Computed values

crystal; symmetry; method; result
tetragonal FePdPt4; No. 123; r2SCAN meta-GGA; "site moments (Fe) 3.35 μB; site moments (Pd) 0.26 μB"
monoclinic Y2Pt3Al9; No. 15; r2SCAN meta-GGA; site moments (Y) 0.16 μB
monoclinic CsTiSnBr6; No. 5; r2SCAN+U+rVV10; site moments (Ti) 0.88 μB
trigonal BaLaAu2Sn2; No. 164; r2SCAN meta-GGA; "site moments (Ba) 0.04 μB; site moments (La) 0.04 μB; site moments (Au) 0.03 μB; site moments (Sn) 0.07 μB"
triclinic C10H18CuN4O14P4; No. 2; r2SCAN+rVV10; site moments (Cu) 0.71 μB
orthorhombic Ni14RhGa; No. 38; r2SCAN meta-GGA; site moments (Rh) 0.49 μB
cubic GdMgNi4; No. 216; r2SCAN meta-GGA; "site moments (Gd) 7.10 μB; site moments (Ni) -0.28 μB"
La2Ni3IrSn4; P-4m2; r2SCAN meta-GGA; site moments (Ir) 0.22 μB
orthorhombic BaSr2In; No. 71; r2SCAN meta-GGA; "site moments (Ba) 0.07 μB; site moments (Sr) 0.06 μB"
monoclinic Ca2LaPtO6; No. 14; r2SCAN meta-GGA; site moments (Pt) 0.34 μB
tetragonal RbEuBr3; No. 140; r2SCAN+rVV10; site moments (Eu) 6.88 μB
orthorhombic La2YNi; No. 63; r2SCAN meta-GGA; site moments (Y) 0.08 μB
RaNp2F11; Ibam; r2SCAN+U; site moments (Np) 2.17 μB
orthorhombic RaNpS3; No. 62; r2SCAN+rVV10; site moments (Np) 2.89 μB
rhombohedral Ta4MoOSe9; No. 160; r2SCAN+rVV10; site moments (O) -0.10 μB
monoclinic CaCo2Mn4O12; No. 5; r2SCAN+U+rVV10; site moments (Co) 0.05 μB
orthorhombic RhPd14Sb; No. 38; r2SCAN meta-GGA; site moments (Rh) 0.86 μB
Ce2Th3O9; I-4m2; r2SCAN+U; site moments (Ce) 0.88 μB
monoclinic KMn2Cl6; No. 12; r2SCAN+U+rVV10; site moments (Mn) 4.17 μB
KEu(SO4)2·H2O; P21/c; r2SCAN meta-GGA; site moments (Eu) 6.00 μB
tetragonal Co4Ni15Al; No. 123; r2SCAN meta-GGA; site moments (Al) -0.04 μB
cubic NaCeOsH6; No. 216; r2SCAN meta-GGA; site moments (Ce) 0.95 μB
Co3Al; Fm-3m; r2SCAN meta-GGA; site moments (Al) -0.05 μB
tetragonal Fe2Ir6Zn; No. 136; r2SCAN meta-GGA; site moments (Fe) 3.15 μB